First-principles data

With PBE+D3(BJ), we obtain for SrBiCuSe3 [Cmcm] a mean electron mass of 0.25 m_e.

Calculations on trigonal ordered Sc0.5In0.5N [P3m1, #156] with DFT-LDA yield a mean electron mass of 0.21 m_e.

Calculations on cubic PbTiO3 [Pm-3m] with PW91 (remark: doubtful) yield a mean electron mass of 0.71 m_e.

Calculations on rhombohedral In2PbCeO6 [R32, #155] with GGA-PBE (remark: doubtful) yield a mean electron mass of 7.03 m_e.

Calculations on orthorhombic CsCNS [Pnma, #62] (-0.5% isotropic strain within the (001) plane) with PBE+D3(BJ) yield a mean electron mass of 0.91 m_e.

With optB88-vdW, we obtain for CsAu [Pm-3m] (-2.25% uniaxial strain along [111]) a mean electron mass of 0.22 m_e.

With RPBE, we obtain for monoclinic Y2La4O9 [C2/m, #12] (-2.25% biaxial (100) strain at constant perpendicular cell length) (remark: doubtful) a mean electron mass of 1.57 m_e.

Calculations on gamma-TaNO with RPBE (remark: doubtful) yield a mean electron mass of 1.15 m_e.

Calculations on cubic K3TeF [Pm-3m, #221] (-2.4% isotropic strain within the (001) plane) with GGA-PBEsol yield a mean electron mass of 0.27 m_e.

With rSCAN, we obtain for tetragonal ordered Zr0.5Ti0.5O2 [P-4m2, #115] (pressure: 5 GPa) (remark: doubtful) a mean electron mass of 1.11 m_e.

With GGA-PBE, we obtain for Fe3AlO6 [R3] (+0.8% uniaxial strain along [0001]) (remark: doubtful) a mean electron mass of 4.18 m_e.

With DFT-LDA, we obtain for monoclinic ordered Mg0.375Zn0.625O [Pm, #6] (-1% [001] uniaxial strain) a mean electron mass of 0.24 m_e.

With r2SCAN+rVV10, we obtain for monoclinic ordered Sc0.4In0.2Al0.2Ga0.2N [Cm, #8] a mean electron mass of 0.57 m_e.

Calculations on monoclinic ordered Mg2Ge0.5Sn0.5O4 [P2/m, #10] (same cell size and shape as Mg4HfSnO8) with GGA-PBEsol yield a mean electron mass of 0.29 m_e.

Calculations on tetragonal SrK2H2Br2 [P4/mmm, #123] (same cell size and shape as K2CaH2Br2) with PBE+D3 yield a mean electron mass of 0.70 m_e.

Calculations on monoclinic TiSi2O6 [C2, #5] (+1% [010] uniaxial strain) with GGA-PBEsol (remark: doubtful) yield a mean electron mass of 5.18 m_e.

Calculations on YGe2SbTe5 [P3m1] (at 1 GPa) with GGA-PBE yield a mean electron mass of 0.25 m_e.

Calculations on alpha-PbF2 [Pnma] (+3.6% biaxial strain in the (001) plane) with GGA-PBEsol yield a mean electron mass of 0.81 m_e.

With GGA-PBE, we obtain for rhombohedral Sn4KP3O12 [R3c, #161] (-1.2% isotropic strain within the (0001) plane) a mean electron mass of 1.75 m_e.

Calculations on double perovskite Pb2MgTeO6 [Fm-3m, #225] (+0.75% isotropic strain within the (001) plane) with AM05 yield a mean electron mass of 0.47 m_e.

Calculations on SnGe2SiO8 [Immm] (+1.5% uniaxial strain along [001]) with GGA-PBEsol yield a mean electron mass of 0.25 m_e.

With rev-vdW-DF2, we obtain for hexagonal Ga2B2N3As [P-6m2, #187] a mean electron mass of 0.18 m_e.

Calculations on hexagonal ordered W0.5Mo0.5S2 [P-6m2, #187] (+3% biaxial (0001) strain at constant perpendicular cell length) with optB88-vdW yield a mean electron mass of 0.62 m_e.

Calculations on trigonal Zn3Cd3SSe5 [P3m1, #156] with RPBE yield a mean electron mass of 0.10 m_e.